Simulation summary

| Formula | Space group | Case | Theory | Remark | τ_ideal (true shear stress, first peak) [GPa] |
|---|---|---|---|---|---|
| zirconia | Pca2_1, no. 29 | polar orthorhombic phase (b < c < a), resolved shear on (110) in [001], other stresses zero | r2SCAN | this method missed its lab check; the functionals may not fail in the same way; the crystal gives way abruptly | 5.61 |